Simulation summary

r2SCAN+U gives orthorhombic Ba₂Sr₂Fe₄O₁₁ (#65) a density of 5.82 g/cm3 and a decomposition energy ΔE_d (compound minus competing phases) of 17 meV atom⁻¹.
r2SCAN+rVV10 predicts that orthorhombic cadmium selenite (#62) has a density of 5.94 g/cm3, a decomposition energy ΔE_d (compound minus competing phases) of -69 meV atom⁻¹ and an E_coh of 3.69 eV atom⁻¹.
DFT (PBE) predicts that tetragonal CaW₂B₂ (#139) has an E_f of 0.09 eV atom⁻¹.
r2SCAN+rVV10, harmonic predicts that trigonal BaCa₂As₂ (#164) has a r2SCAN wavenumber of the lowest Γ-point optical phonon (negative when imaginary) of 80 cm⁻¹, a r2SCAN frequency of the highest-lying Γ phonon before the LO-TO correction of 211 cm⁻¹, a lowest cell-doubling phonon frequency (r2SCAN, negative if imaginary) of 50 cm⁻¹, a frequency of the most unstable phonon mode from r2SCAN (negative, or 0 if all modes are stable) of 0 cm⁻¹, a highest r2SCAN phonon frequency of 242 cm⁻¹ and a ⟨ω_ph⟩ (r2SCAN) of 136 cm⁻¹.
r2SCAN meta-GGA predicts that tetragonal scandium orthoniobate (#125) has an E_f of -3.32 eV atom⁻¹.
TASK gives zinc aluminate spinel a calculated difference between the minimum direct gap and the fundamental gap with the TASK functional of 0.00 eV.
HSE06 hybrid DFT predicts that monoclinic Zn₂In₂Te₅ (#5) has a calculated lowest direct bandgap of 1.70 eV.
r2SCAN meta-GGA gives tetragonal MgBeO₂ (#115) an E_f of -2.75 eV atom⁻¹.